ilmenite-type lithium tantalate by DFT-r2SCAN → elastic constant (C11) 241 GPa, elastic constant (C12) 116 GPa, elastic constant (C13) 18.8 GPa, elastic constant (C33) 130 GPa, elastic constant (C44) 19.4 GPa, elastic constant (C14) 11.1 GPa
AuAg2MgY4 (space group #166) by DFT-r2SCAN → bulk modulus 67 GPa